Within r2SCANh, Mg$_{2}$HgAs$_{2}$ (space group Ibca) is found to have a formation energy of -0.46 eV per atom.
SrLa$_{2}$Cu$_{2}$O$_{7}$ (space group I4/mmm) was studied in HSE06, where its calculated direct gap E$_{g}$^dir equals 2.06 eV and its calculated band gap with SOC equals 1.58 eV.
Within r2SCAN, Pb$_{2}$CdS$_{2}$F$_{2}$ (space group P4$_{2}$/nmc) is found to have a cell volume per atom of 20.8 A^3/atom.
Within r2SCAN, Ba$_{7}$Ru$_{8}$O$_{32}$ (space group P-4) is found to have a B$_{0}$ of 49 GPa.
Within r2SCAN, SnGe$_{2}$Si (space group R3m) is found to have a formation energy of 0.08 eV per atom.
Within r2SCAN, MgBeAl2Si2N6 (space group Cm) is found to have a shear modulus of elasticity of 137 GPa and an E of 338 GPa.
Within r2SCAN, (NH$_{4}$)$_{3}$NaSn$_{4}$F$_{12}$ (space group P1) is found to have a shear modulus of elasticity of 7 GPa and an E of 17 GPa.
When BAs (F-43m) is measured, the band gap is 1.82 eV (zincblende). Within r2SCAN, zinc blende BAs is found to have a calculated band gap of 1.38 eV.
A (11-22)-oriented surface of ScHf$_{2}$Ti$_{6}$N$_{9}$ (space group P-31m) (slab: large) was studied in RPBE, where its H adsorption energy (RPBE) equals -0.24 eV.
Within r2SCAN, a (0 1 0)-oriented surface of Zn$_{2}$Sn$_{3}$Ta$_{2}$O$_{13}$ (space group P-1) is found to have a specific surface energy of 1.27 J/m^2.
NaLi$_{2}$Sb (space group Fm-3m) was studied in r2SCAN, where its formation energy equals -0.70 eV per atom.
Within r2SCAN+U+rVV10, Mn$_{2}$TiSi$_{4}$O$_{12}$ (space group P-1) is found to have a B$_{0}$ of 80 GPa.
Within r2SCAN, CaCu$_{2}$ (space group Imma) is found to have a net spin moment of 0.00 μB/atom.
Ti4P2N3 (space group P63/mmc) was studied in r2SCAN, where its net spin moment equals 0.00 μB/atom.
Within the study of a defect in DD-RSH-CAM (with r2SCAN+rVV10's lattice and size correction), H$_\text{i}$ in Sn$_{3}$O$_{4}$F$_{4}$ (space group P2/c) is found to have an E$_{C}$ − E$_{D}$ of interstitial hydrogen (DD-RSH-CAM) of 0.19 eV, a DD-RSH-CAM energy separation between the deepest defect level and the nearer of the VBM and CBM of 0.19 eV and a formation energy of interstitial H⁺ with the Fermi level at the valence band maximum (DD-RSH-CAM, H$_{2}$ gas reference) of -5.52 eV.
MgBe4Te5 (space group Cmc21) was studied in r2SCAN+rVV10, where its net spin moment equals 0.00 μB/atom.